Simulation summary

formula & space group & method & n (λ = 589 nm, E at 18° to c) & n (E ∥ b, λ = 589 nm) & index of refraction at 20° to the a-axis for a wavelength of 589 nm \\
\hline
Li2GeAs2 & P2_1/c, monoclinic & r2SCAN shifted to the HSE06 gap & 3.66 & 3.90 & 4.62 \\